Compound  Space group  Method  Film's extinction coefficient k at 532 nm  Film's refractive index n at 532 nm
TiLaSrN3  #15  r2SCAN with the gap of HSE06, with independent particles  0.00  2.82
Pb2HfTiO6  R3  r2SCAN with the gap of HSE06, with independent particles  0.00  2.51
anatase titanium dioxide  -  r2SCAN with the gap of HSE06, with independent particles  0.00  2.40
Al4Si4C7  #164  r2SCAN with the gap of HSE06, with independent particles  0.00  2.70